Calculated properties

- Hf2SrBaO6 (space group Imm2): SevenNet-l3i5 (machine-learned potential) heat of formation -3.38 eV atom⁻¹
- YNbO4 (space group P2/c), started as Pc: GGA-PBE (remark: doubtful: it includes the strain energy of another functional's geometry) heat of formation -3.15 eV atom⁻¹
- KTiPI (space group R3m): MACE-MPA-0 (machine-learned potential) heat of formation -0.82 eV atom⁻¹
- AlCo2Nb (space group P4/mmm): SevenNet-0 (machine-learned potential) heat of formation -0.38 eV atom⁻¹
- PdCuAuSn (space group Pmm2): GGA-PBEsol heat of formation -0.24 eV atom⁻¹
- cubic Ni4N: GGA-PBEsol (remark: doubtful: it includes the strain energy of another functional's geometry) heat of formation 0.06 eV atom⁻¹
- TaTiCN (space group R3m): revTPSS heat of formation -1.20 eV atom⁻¹
- Zn5Mg3O8 (space group P3m1), P3m1 order with 25% unlike pairs: PBEsol+D3(BJ) (remark: doubtful: it includes the strain energy of another functional's geometry) heat of formation -1.92 eV atom⁻¹
- cubic ScPb2TaO6 (space group Fm-3m): GGA-PBE (remark: doubtful: it includes the strain energy of another functional's geometry) heat of formation -2.32 eV atom⁻¹
- ScGe2SbTe5 (space group P3m1): LDA heat of formation -0.42 eV atom⁻¹
- SnSi2CGe2 (space group I-4m2): LDA (remark: doubtful: it includes the strain energy of another functional's geometry) heat of formation 0.41 eV atom⁻¹
- CoCu3 (space group P-6m2): MACE-MPA-0 (machine-learned potential) heat of formation 0.08 eV atom⁻¹